Formula & Case & Functional & Remark & e²Qq/h (⁵⁹Co) [MHz] \\
\hline
alpha-aluminum(III) oxide & Co interstitial ($\mathrm{Co_{i}}$), charge +2, spin 3/2, about Ci symmetry, nucleus: Co with 6 O at 1.98 to 1.99 Å and 2 Al at 2.25 Å, part of the defect and with the most spin & r2SCAN on HSE06 geometries & not checked against measurements; the sign means little, as η is near 1 & 135 \\